First-principles data

half-Heusler LuPtSb [F-43m], (110) surface, 9.1 Å film / HISS (remark: doubtful: it includes the strain energy of another functional's geometry) / surface energy γ 1.36 J/m2
Ru4Ni3 [C2/m], (001) surface, 7.6 Å film / r2SCAN+rVV10 / surface energy γ 3.16 J/m2
Pd4Cu3In2 [C2/m], (001) surface, 15.9 Å film / OFR2 (remark: doubtful: it includes the strain energy of another functional's geometry) / surface energy γ 1.50 J/m2
Ca2NBr(11-20) slab [R-3m], 5.5 Å thick film / rSCAN (remark: doubtful: it includes the strain energy of another functional's geometry) / surface energy γ 0.98 J/m2